Within AMSET without the carriers' screening of phonons (r2SCAN's bands fitted to HSE06's, with spin-orbit coupling), KGaSb<sub>4</sub> (Pnma) (temperature: 600, bands: hse06, carriers: electrons, doping: 19) is found to have a ratio of POP to total scattering rate for electrons in the pristine crystal at T = 600 K of 80 %, an electron POP scattering rate at 600 K (undoped crystal) of 27.5 per ps, an electrical conductivity at an electron concentration of 10¹⁹ cm⁻³ and 600 K (AMSET) of 273 S/cm and an n-type Seebeck coefficient S (10¹⁹ cm⁻³, 600 K, AMSET) of -258 uV/K.